compound  symmetry  theory  remark  result
Rb3K3Se4Cl2  P-62m  HSEsol  -  formation energy per atom -1.35 eV/atom
NiAl(BO3)2  P-1  r²SCAN+U  -  net spin moment 0.00 Bohr magnetons per atom
LaNi2Al3  Cmcm  r2SCAN  -  B0 106 GPa
sodium titanium disulfide (NaTiS2)  R-3m  r2SCAN  the magnetic order is undecided  max. atomic moment 0.73 Bohr magnetons; magnetic polarization J 0.00 T; energy change from FM to the most stable non-FM ordering -1 meV per magnetic atom